* TiPt$_{3}$SSe$_{7}$ [P3m1], (11$\bar{2}$0) biaxial strain, ε = +1.2%: PBE+D3(BJ) volume 20.5 Å³ per atom
* BiGa$_{2}$N$_{3}$ [Imm2]: PBEsol computed band gap 0.00 eV
* Ni$_{2}$PCl [P$\bar{4}$m2]: PBEsol computed band gap 0.00 eV
* PdCu$_{7}$In$_{4}$ [P$\bar{3}$m1], uniaxially strained by +0.5% along [11$\bar{2}$0]: PBEsol lattice constant a 4.338 Å, lattice constant c 10.83 Å, density 9.466 g/cm³, mean distance to the nearest neighbour 2.613 Å, shortest distance from Cu to its first shell of neighbours 2.583 Å, longest distance from Cu to its first shell of neighbours 3.209 Å
* hP12-tungsten diboride, (10$\bar{1}$0) biaxial strain, ε = -1.6%: rev-vdW-DF2 density of states within about 0.4 eV of the Fermi level 0.260 states/eV per atom
* TaCrN2 [Pmm2], on the lattice of TaWN2: PW91 net moment 0.21 μB per atom
* AuAg9In2 [Cmmm], +1.6% uniaxial strain along [100]: PBE density of states within about 0.4 eV of the Fermi level 0.294 states/eV per atom
* CuPt-ordered InGaP2 [R3m], +2% biaxial strain in the (0001) plane: GFN1-xTB (tight binding) lowest optical phonon at the zone centre (negative if imaginary) 55.33 cm⁻¹
* cubic magnesium peroxide, (110) biaxial strain, ε = -0.5%: PBE volume 9.8 Å³ per atom
* Ag$_{3}$Br$_{2}$I [I4/mmm]: HSE06@PBE computed smallest direct gap 3.671 eV
* Fe$_{2}$Co$_{3}$PdNi$_{2}$ [Pmm2], shear strain of +3.6% between the [001] and [010] directions: PBE density of states within about 0.2 eV of the Fermi level 0.780 states/eV per atom, spin polarisation near the Fermi level -59.89 %, largest spin moment on one atom 2.838 μB, energy relative to the unstrained cell 6.119 meV/atom, shear stress 4.614 GPa
* dimolybdenum nitride [I4$_{1}$/amd], +2% biaxial (001) strain at constant perpendicular cell length: r²SCAN mean distance to the nearest neighbour 2.096 Å, shortest distance from N to its first shell of neighbours 2.096 Å, longest distance from N to its first shell of neighbours 2.177 Å
* ZrGeSi4N8 [Pm]: HSE06@PBE computed band gap 3.89 eV
* GaAlPSb [Pmm2], shear strain of +2.25% between the [010] and [001] directions: GLLB-SC computed smallest direct gap 0.815 eV
* VMoSe$_{4}$ [P2$_{1}$/m]: PBE+D3(BJ) mean distance from the V site to its 8 nearest neighbours 2.678 Å
* TaNbC$_{2}$ [P4/mmm], under uniaxial strain of +1.5% in the [110] direction, other dimensions fixed: r²SCAN lowest optical phonon at the zone centre (negative if imaginary) 170.0 cm⁻¹
* PtPdNi2Si4 [Pm], -2% biaxial strain in the (100) plane: CHGNet 0.3.0 (machine-learned potential) volume 13.5 Å³ per atom
* Mg$_{3}$Hg$_{2}$ZnS$_{6}$ [P3m1]: PET-OMAD-S (machine-learned potential) energy of formation -0.90 eV per atom
* In$_{8}$N$_{5}$P$_{3}$ [P3m1]: PET-OMat-S (machine-learned potential) energy of formation 0.07 eV per atom
* PtNiAl4 [I422]: EAM (force field) lowest optical phonon at the zone centre (negative if imaginary) 51.52 cm⁻¹
* MoTiNiAl6 [P2], at 7.5 GPa: LDA density of states within about 0.2 eV of the Fermi level 0.581 states/eV per atom
* SrCu3Cr4O12 [Im-3]: r²SCAN largest spin moment on one atom 2.600 μB
* Zn$_{2}$CdO$_{3}$ [Cmc2$_{1}$], +3% biaxial (001) strain at constant perpendicular cell length: PBE+D3 computed smallest direct gap 0.256 eV
* CuTaS$_{3}$ [Pnma], (001) biaxial strain, ε = +2.4%: PBEsol hole mass (harmonic mean over directions) 1.064 m_e, energy relative to the unstrained cell 7.612 meV/atom, mean in-plane stress, positive in tension 2.691 GPa